VMoNF₅ (Pc) / r²SCAN+rVV10 / largest atomic moment 1.59 μB / magnetisation 0.34 T / lead of parallel spins over the best other order 12 meV per magnetic atom
MnBrCl (Pnma) / r²SCAN+U / calculated band gap 3.7 eV
NdNiGa (P6̄2m) / PBE / density 7.81 g/cm³ / energy above competing phases 17 meV/atom / states at Fermi level 0.91 per eV per atom
Sr4MnO5 (P3m1) / r²SCAN+U / net moment 0.0 μB/atom
Cr3IrO6F2 (Cmmm) / r²SCAN / largest atomic moment 2.28 μB / magnetisation 0.67 T / size of the spin polarisation at Fermi level 100 % / lead of parallel spins over the best other order 35 meV per magnetic atom
CdNi2O4 (I41/amd) / r²SCAN (remark: the magnetic order is undecided) / largest atomic moment 0.87 μB / magnetisation 0.31 T / size of the spin polarisation at Fermi level 100 % / lead of parallel spins over the best other order 4 meV per magnetic atom
Mg9S8F2 (P-4m2) / PBE / volume 18 Å³/atom
potassium hydroxide (R3m) / r²SCAN+rVV10 / net moment 0.0 μB/atom
KHgCl3 (Pm-3m) / HSEsol / net moment 0.0 μB/atom
NpNi₅ (P6/mmm) / r²SCAN / density 11.07 g/cm³ / energy above competing phases -21 meV/atom / cohesive energy 4.82 eV/atom / states at Fermi level 0.86 per eV per atom
PbPtO4 (P21/m) / HSE06 / calculated band gap 1.8 eV
TaV4SnC3 (Pmn21) / PBE / net moment 0.0 μB/atom